DFT results

4H-silicon carbide, V_C-B_C pair, minimum-energy configuration at every charge state by DD-r²SCAN (remark: not checked against measurements) → relaxation volume (charge -1, Fermi level at the valence band top) 2.9 Å³, relaxation volume (charge -1, Fermi level at the conduction band bottom) 2.4 Å³, slope of the formation energy with tensile biaxial strain in the (001) plane (charge -1, Fermi level at the valence band top) -18 meV/%, slope of the formation energy with tensile strain under uniaxial stress along [100] (charge -1, Fermi level at the valence band top, minimum over orientations) -88 meV/%, slope of the formation energy with tensile strain under uniaxial stress along [100] (charge -1, Fermi level at the valence band top, maximum over orientations) 138 meV/%
bare Cu(111), reaction RuO4 → RuO4* (between the inhibitors) at a full inhibitor layer of benzenethiol (bound by PhSH → C6H5S* + ½ H2; 5.4 per nm²), less one molecule per cell,, 1.48 nm² cell, gas at 10 Pa by transition-state theory on r²SCAN+rVV10 (remark: not checked against measurements; from a constrained structure, not a true saddle; the adsorbed precursor is ionized, so this holds only at about one per cell; the inhibitors move aside, over an unknown barrier; the top may be a constrained point on the way into the layer; with estimated vibrations) → Arrhenius activation energy of the reaction from the adsorbed state (250 °C) 0.68 eV, log10 of the prefactor of the reaction from the adsorbed state in s⁻¹ (250 °C) 12.1, log10 of the rate constant of the reaction from the adsorbed state in s⁻¹ (250 °C) 5.5
amorphous InGaZnO4 quenched at 270 K/ps, O atom (bonded to 3 In; to 2 In and 1 Ga without the defect; 2.54 Å from the defect) at interstitial H (charge -1; as a hydroxyl; nearest metals Zn at 2.6 Å, Zn at 2.7 Å, Zn at 2.8 Å, In at 2.9 Å and In at 3.3 Å) by LAK on r²SCAN geometries (remark: such values missed their lab check; a learned potential made the glass; metals trap two of the electrons, and in HSE06 such forms are almost never as stable as charge +1; includes a lasting rearrangement of the glass) → quadrupole coupling C_Q of ¹⁷O 4.68 MHz
monoclinic gallium oxide, La_Ga, octahedral Ga site, neutral charge state, defect concentration 1 × 10²⁰ cm⁻³, lattice parameters b < c < a by r²SCAN + T-matrix and Boltzmann transport (remark: this method missed its lab check) → lattice thermal conductivity at 300 K (along a) 9.92 W/(m K), lattice thermal conductivity at 300 K (along b) 15.9 W/(m K), lattice thermal conductivity at 300 K (perpendicular to a and b) 12.2 W/(m K)
Gd-substituted polar orthorhombic ZrO2 with Gd on 6.25% of cation sites and 1.56% of the O sites vacant to compensate it, (111) layer under equibiaxial strain of -2%, one Zr30Gd2O63 special quasi-random cell, domain-wall-free switching with interchange of spacer and polar sublayers by HSE06 on r²SCAN+rVV10 geometries (remark: the polar phase is strongly distorted; 4f levels left out) → calculated band gap (at the transition state) 5.46 eV
HCOOH adsorbate on the (110) face of chlorinated rutile TiO2, 2.6 terminal Cl/nm² and 2.6 bridging Cl/nm², 0.87 intact molecules per nm² by r²SCAN+rVV10 → shortest bond from adsorbate O to surface Ti 2.05 Å, shortest hydrogen bond (O-H···O, from the adsorbate's H to the acceptor) 1.55 Å, largest change in C-O bond length on adsorption -0.060 Å, largest change in O-H bond length on adsorption 0.048 Å, largest change in C-H bond length on adsorption -0.005 Å
gaseous ZrFCl2⁻, singlet, anion of: dichlorofluorozirconium by ωB97M-V//ωB97X-D3(BJ) (remark: a ground state's spin is unsure) → electronic energy of the triplet relative to the singlet 0.23 eV
the reaction MoO2Cl2(g) + 2 SiCl4(g) + 7 H2(g) → MoSi2(s) + 10 HCl(g) + 2 H2O(g) by ωB97M(2) with measured sublimation enthalpies and rev-vdW-DF2's formation energy of the solid (remark: the same calculation in ωB97M-V missed its lab check) → reaction enthalpy at 298 K 4.27 eV
interstitial N2 molecule in amorphous In-Ga-Zn oxide (In:Ga:Zn = 1:1:2), relative to N2 gas with EF at the conduction band minimum, for a void-adjacent site whose q = 0 configuration is molecular N2 with neither N metal-bound by HSE06 (remark: a learned potential made the glass; not checked against measurements; without dispersion; one site in one model; includes a lasting rearrangement of the glass) → formation energy (charge 0) 1.40 eV
ferroelectric o-phase (Pca21) Hf0.5Zr0.5O2 (001) layer between two grounded Ta-terminated TaN (111) contacts, 8 cation planes thick, ordered alloy, rock-salt TaN strained to fit the film, abrupt single-domain model, polarization counted from cubic fluorite, polarized from bottom to top, with one O vacancy in the outermost layer at the bottom interface, one per 79 Å², neutral cell, planes counted from the interface that the polarization points away from by r²SCAN+rVV10 (remark: not checked against measurements; an electrode reconstructed) → defect-induced band shift relative to the Fermi level in cation plane 7 -0.04 eV, defect-induced band shift relative to the Fermi level in cation plane 8 0.00 eV
initially bare amorphous Al2O3 slab with 5.4 O/nm² removed and 2 Cl added in place of each, reaction O(surface) + 2 HCl(g) → 2 Cl(surface) + H2O(g), surface area of 1.11 nm² per cell by HSE06//r²SCAN+rVV10 (remark: not checked against measurements; a rebuilt layer, which a real surface needn't reach; one patch of a glass that a learned potential made) → mean reaction energy (from zero up to this coverage) -0.59 eV, mean reaction energy (from 2.7 per nm² up to this coverage) 0.16 eV
gaseous ZrCp2Me2, name: bis(cyclopentadienyl)dimethylzirconium by ωB97M-V without VV10//ωB97X-D3(BJ) → dipole moment 2.05 D
quartz (silica) [No. 154], H_i-F_O pair, charge +1, spin 1/2, about C1 symmetry, nucleus: H with 1 Si at 1.98 Å and 2 O at 2.25 to 2.27 Å, part of the defect and with the most spin by r²SCAN on HSE06 geometries (remark: this charge is never the stable one) → isotropic ¹H hyperfine coupling a 1349 MHz, axial ¹H hyperfine coupling b (A∥ = a + 2b) 7.43 MHz, net spin on the atom (in its Voronoi cell) 0.740 electrons
amorphous indium gallium oxide with an atomic In:Ga ratio of 1:1, In atom (neighbours O at 2.07, 2.08, 2.13, 2.17 and 2.31 Å; nearest metal Ga at 3.01 Å; 2.65 Å from the defect) at interstitial H (charge 0; as a hydroxyl; nearest metals Ga at 2.4 Å, Ga at 2.6 Å, In at 2.7 Å, In at 2.8 Å and Ga at 2.8 Å) by HSE06 on r²SCAN geometries (remark: a learned potential made the glass; this form is never the stable one in HSE06) → net s spin on the atom (in its PAW sphere) 0.016 electrons, net p spin on the atom (in its PAW sphere) 0.017 electrons, net d spin on the atom (in its PAW sphere) 0.011 electrons
short-circuited Mo(110)/Hf0.5Zr0.5O2(001)/Mo(110) capacitor with a polar Pca2_1 film, t = 8 cation layers, cation-ordered, Mo (bcc) strained to lattice-match the film, abrupt monodomain model, P = 0 for cubic fluorite, 1/2 excess F per outermost cation site at the upper interface by TASK on r²SCAN+rVV10 geometries (remark: not checked against measurements) → difference between the polarities in the two interfaces' mean electron barrier (polarized up minus down) 0.27 eV
O vacancy near the a-HfO2/monolayer-WSe2 interface, 3-coordinated site (all Hf) in amorphous HfO2, 4.2 Å away from interface 2 by HSE06+D3(BJ) (remark: one site in one model; one charge is only metastable; a nearby site is lower; a lower state of another sort isn't counted; a lower structure may be missing; this method missed its lab check; includes rebonding) → vertical level above valence band of monolayer WSe2 (charge +1 to +2) -0.26 eV, relaxation energy after the vertical transition (charge +1 to +2) 2.32 eV, mass-weighted displacement ΔQ between the charge states (+2/+1) 26.4 amu^½ Å